HSE06 predicts that the V_N–F_O pair in sinoite (Si2N2O) (charge +1, spin 1/2, about C1 symmetry, nucleus: Si with 2 N at 1.72 to 1.73 Å, 2.65 Å from the atom with the most spin) (remark: this charge is never the stable one; the isotropic part lacks core polarization) has a principal ²⁹Si hyperfine value (smallest in size) of 65.0 MHz, a principal ²⁹Si hyperfine value (middle in size) of 125 MHz and a principal ²⁹Si hyperfine value (largest in size) of 133 MHz.
B2GP-PLYP-D3(BJ)//ωB97X-D3(BJ) gives the gas-phase dissociative electron attachment e⁻ + Pt(CO)2(CNMe) → Pt(CO)2 + CNMe⁻ (as loosely held pieces) (CNMe: methyl isocyanide) (remark: not checked against measurements) a thermochemical threshold energy at 0 K of 1.43 eV.
harmonic transition-state theory on r²SCAN+rVV10//rev-vdW-DF2 gives the surface reaction Al(CH3)2Cl2* + TiCl3* → Ti(CH3)Cl3* + Al(CH3)Cl2* on the Al-terminated γ-TiAl(110) surface (remark: the same calculation in rev-vdW-DF2 missed its lab check on barriers; the energy of spin polarization is rev-vdW-DF2's; the saddle is only one stage's, and another may be higher; DFT didn't follow the whole path; the saddle is mainly another motion than the bond's breaking; the slab's lower magnetic state isn't used) a log10 of the forward rate constant in s⁻¹ (200 °C, per site at unit coverages) of 4.1, a log10 of the forward rate constant in s⁻¹ (300 °C, per site at unit coverages) of 5.3 and a log10 of the forward rate constant in s⁻¹ (400 °C, per site at unit coverages) of 6.1.
RPBE-D3//r²SCAN+rVV10 gives ZnEt2 adsorbed on chlorinated rutile TiO2(110), with 2.6 terminal Cl and 2.6 bridging Cl per nm² (coverage 0.87 per nm², intact) (remark: not checked against measurements; depends on the slab's thickness; at best metastable, as a reacted form is lower in r2SCAN+rVV10) an adsorption energy (negative if bound) of -0.86 eV.
r²SCAN + T-matrix and Boltzmann transport gives the Zr_Ge defect in zinc-blende Ge0.5Si0.5 (ordered model, neutral, Zr relaxed off the site, 1e20 defects/cm³) (remark: this method missed its lab check; the real, disordered material conducts heat much less well) a lattice thermal conductivity at 300 K (free paths limited by boundaries to 20 nm) of 7.17 W/(m K), a lattice thermal conductivity at 300 K (free paths limited by boundaries to 100 nm) of 13.7 W/(m K) and a lattice thermal conductivity at 300 K (free paths limited by boundaries to 1000 nm) of 23.8 W/(m K).
LAK on r²SCAN geometries gives an In atom (bonded to 6 O; 3.26 Å from the defect) at interstitial H (charge -1; as H on metal; nearest metals In at 1.8 Å, In at 2.0 Å, In at 2.5 Å, In at 3.3 Å and In at 3.7 Å) in amorphous-phase In2O3 (remark: such values missed their lab check, which had only other elements; a learned potential made the glass; usually not the lowest form at this charge) a quadrupole coupling C_Q of ¹¹⁵In of -235 MHz.
r²SCAN on HSE06 geometries predicts that the H_i–P_Si pair in α-quartz SiO2 (#154) (charge -1, spin 1/2, about C1 symmetry, nucleus: Si with 4 O at 1.59 to 1.63 Å, 2.96 Å from the atom with the most spin) (remark: this charge is never the stable one) has a net spin on the atom (in its Voronoi cell) of 0.002 electrons.
RPBE//rev-vdW-DF2 gives the reaction MoO(OH)* + H* → MoO* + H2O* on the Mo(111) surface (remark: this method puts whole depositions too far uphill) a reaction energy (each species adsorbed separately) of 1.17 eV.
rev-vdW-DF2//r²SCAN+rVV10 gives the reaction Ru(tmm)(CO)3 → Ru(tmm)(CO)2* + CO* (Ru(tmm)(CO)3 = tricarbonyl(trimethylenemethane)ruthenium) at a full inhibitor layer of butanethiol (bound by BuSH → C4H9S* + ½ H2; 6.1 per nm²), less one molecule per cell, on bare Cu(111) slab (1.48 nm² cell) (remark: not checked against measurements; from a constrained structure, not a true saddle; the inhibitors move aside, over an unknown barrier) a transition-state energy (relative to the separated reactants) of 2.61 eV, an activation barrier (from the adsorbed state) of 3.09 eV and a shift of the transition-state energy by the inhibitor (inhibited less uninhibited surface, each at its best site) of 2.67 eV.
r²SCAN+rVV10 gives the reaction Si3H8(g) + H* → SiH3* + Si2H6(g) (exchange with a surface group; the two bonds swap partners) at a surface Ge atom on H-covered Ge(111) (1.25 nm² cell) a length of the new Si-Ge bond in the product of 2.39 Å.
optB88-vdW//rev-vdW-DF2 predicts that the bond-breaking step that turns adsorbed SiCl2CH3 into adsorbed SiClCH3 plus chlorine adatom on Ni/Si-terminated NiSi(111) (remark: the same calculation in rev-vdW-DF2 missed its lab check) has an activation barrier from the adsorbed reactant of 0.31 eV.
ωB97M-V//r²SCAN+rVV10 predicts that the etch step PF3(g) → F (on 1 Hf) + PF2 (on 1 O) (PF3 breaking its P-F bond) on bare a-HfO2 slab (1.19 nm² cell) (remark: not checked against measurements; a lower path may exist; one patch of a glass that a learned potential made) has an activation barrier (from the adsorbed state) of 0.14 eV, a transition-state energy (relative to the separated reactants) of -0.73 eV and a reverse barrier of 1.45 eV.
LAK on r²SCAN geometries predicts that an O atom (bonded to 1 In and 2 Zn at 1.91 to 2.06 Å) in low-density amorphous InGaZnO4 (4.75 g/cm³) (defect-free, quenched sample 5) (remark: such values missed their lab check; a learned potential made the glass) has a quadrupole coupling C_Q of ¹⁷O of 4.95 MHz.
HSE06 (relaxed in HSE06) gives interstitial O in a non-crystalline In-Ga-Zn mixed oxide (In:Ga:Zn = 2:3:1 by moles of metal) (at a site where it rests at charge 0 as a peroxide ion, with O bonded to In at 2.16 Å, In at 2.26 Å, and O bonded to In at 2.16 Å, In at 2.24 Å) (remark: a learned potential made the glass; not checked against measurements, and a related check on crystals missed; one site in one model; the glass itself moved as HSE06 relaxed it) an effective correlation energy U of -0.17 eV.
ωB97M-V/SMD//B3LYP-D4 with no outer waters gives [MoO3(C2H4NO2)2]2- in aqueous media (distorted octahedral, singlet, ligand bound by 2 amine N and 1 carboxyl O; ligand, in any protonation state: glycinate) a Wiberg bond order from Mo to the ligand's carboxyl O of 0.29, a lowest Wiberg bond order from Mo to the ligand's amine N of 0.23, a highest Wiberg bond order from Mo to the ligand's amine N of 0.27, a lowest Wiberg bond order from Mo to oxo of 1.47 and a highest Wiberg bond order from Mo to oxo of 1.50.
r²SCAN predicts that the junction between (0001)-oriented hcp Os and (111)-oriented fcc Rh (listed from the bottom up, strained by up to 0.9%, close-packed rows parallel) (remark: this method missed its lab check; an idealized interface; it has moments that may be an artifact) has a work of adhesion (between the lower Os and the upper Rh) of 5.45 J/m².
DD-RSH-CAM gives the Se_O defect in bixbyite Y2O3 (remark: the host's gap may be too wide) a transition level above valence band (+4/+2) of 2.17 eV, a transition level below conduction band (+4/+2) of 4.91 eV, a transition level above valence band (+2/0) of 2.95 eV and a transition level below conduction band (+2/0) of 4.13 eV.
B2GP-PLYP-D3(BJ)//ωB97X-D3(BJ) gives the gas-phase dissociative ionization e⁻ + HfBr(NMe2)2 → Hf(NMe2)2 + Br⁺ + 2 e⁻ (remark: not checked against measurements) a thermochemical threshold energy at 0 K of 16.25 eV.
ωB97M-V//ωB97X-D3(BJ) gives gaseous AuF2 (name: gold difluoride) (remark: not a one-electron transition, so may not be a spectrum's first strong band) a change in the cation's energy on relaxing from the neutral's geometry of -0.09 eV.
CCSD(T)//ωB97X-D3(BJ) gives the gas-phase addition MoOF4 + HCl → Mo(OH)ClF4 (remark: not checked against measurements; its basis overbinds saddles with such heavy atoms, so the barrier is probably too low) an activation enthalpy at 298 K (from separated reactants, singlet path) of 120.7 kJ/mol.
HSE06 on r²SCAN+rVV10 geometries predicts that polar Pca2₁ ZrO2 containing Mg on 3.12% of cation sites together with compensating O-site vacancies on 1.56% of O sites ((001) film at +3% biaxial strain, one quasi-random Zr31MgO63 cell, uniform polarization reversal with oxygen crossing the cation planes, through Pbcm) (remark: not checked against measurements) has a switching barrier of 186.4 meV per formula unit.
BEEF-vdW on rescaled rev-vdW-DF2 geometries predicts that P substituting for one Si atom in the outermost atomic layer of Si-terminated PtSi(011) (axes b < a < c) (remark: the same calculation in rev-vdW-DF2 missed its lab check on pure metals) has a substitution energy (P taken from gaseous PH3 minus 3/2 H2, Si returned to solid Si) of -0.23 eV and a segregation energy (from the like site 5.1 Å deep, negative if this site is favored) of -0.99 eV.
r²SCAN-D4//ωB97X-D3(BJ) predicts that gaseous RhF⁻ (quartet, anion of: rhodium monofluoride) (remark: the doublet is spin-contaminated, so the true gap may differ much; a ground state's spin is unsure; an electronic state is unsure) has an electronic energy of the doublet relative to the quartet of 0.07 eV.
PBE0-D3(BJ)//ωB97X-D3(BJ) gives the gas-phase reaction e + ZnH(OH) → Zn(OH) + H⁺ + 2e (remark: not checked against measurements) a thermochemical threshold energy at 0 K of 16.96 eV.
harmonic transition-state theory on rev-vdW-DF2 predicts that the Langmuir–Hinshelwood step cyclo[CCCH2CH2CCHCH2CH2](a) + O(a) → cyclo[CCCH2CH2CCCH2CH2](a) + OH(a) over Ir(211) (remark: this method missed its lab check on barriers; a much lower path may exist) has a log10 of the forward rate constant in s⁻¹ (200 °C, per site at unit coverages) of -8.4, a log10 of the forward rate constant in s⁻¹ (300 °C, per site at unit coverages) of -4.6, a log10 of the forward rate constant in s⁻¹ (400 °C, per site at unit coverages) of -2.0 and a log10 of the backward rate constant in s⁻¹ (300 °C, per site at unit coverages) of -2.1.
a collision-limit estimate on r²SCAN-D4//PBE0-D3(BJ) predicts that the gas-phase reaction MoF → Mo + F (remark: not checked against measurements) has a log10 of an upper bound on the high-pressure rate constant in s⁻¹ (200 °C) of -36.8, a log10 of an upper bound on the high-pressure rate constant in s⁻¹ (300 °C) of -27.8 and a log10 of an upper bound on the high-pressure rate constant in s⁻¹ (400 °C) of -21.5.
r²SCAN molecular dynamics predicts that one impact of a neutral 15 eV He atom on bare (100) face of W (incident along the normal, on a line that passes 1.65 Å from W at the top and 1.80 Å from W at the top, slab at 0 K) (remark: one trajectory, not a mean) has a greatest depth of the He (below the host's highest atom, negative above it) of 0.47 Å, a closest approach of the projectile to any W atom of 1.17 Å and a greatest recoil energy of any of the slab's W atoms of 0.99 eV.
PBEsol gives rock-salt YS (Fm-3m) a lattice constant a of 5.460 Å. When it is measured, a = 5.496 Å (cubic).
ωB97M-V//ωB97X-D3(BJ) predicts that gaseous Ta(NtBu)Br2 (name: dibromo(tert-butylimido)tantalum) has a Ta 5d share of the orbital emptied by vertical ionization of 71 %, a Ta 6s share of the orbital emptied by vertical ionization of 26 % and a root-mean-square radius of the orbital emptied by vertical ionization of 1.5 Å.
ωB97X-D3(BJ) predicts that gaseous Ru(C2H4)(CO)3 (name: tricarbonyl(ethylene)ruthenium) has a Hirshfeld charge on the Ru atom of 0.23 e, a Hirshfeld charge on the ethylene ligand of -0.02 e, a least positive Hirshfeld charge on one carbonyl ligand of -0.08 e and a most positive Hirshfeld charge on one carbonyl ligand of -0.05 e.
r²SCAN predicts that the Cu_Si defect in 4H-SiC (#186) (on the hexagonal site of Si, net spin 2 μB at charge +1 and 3 μB at charge 0) (remark: the spin is unsure; one charge would lose its carrier to a band; such values missed their lab check) has an emission width at 0 K (electron capture at charge +1) of 0.28 eV.
scalar-relativistic r²SCAN gives the isolated neutral Mg–Sr diatomic system (lowest electronic state found, classical scattering by the repulsive part of the potential, Sr striking Mg at rest, by laboratory energy) (remark: not checked against measurements) a nuclear stopping cross section (at 461 eV) of 595 eV Å², a nuclear stopping cross section (at 1382 eV) of 952 eV Å², a nuclear stopping cross section (at 4605 eV) of 1540 eV Å² and a nuclear stopping cross section (at 13815 eV) of 2110 eV Å².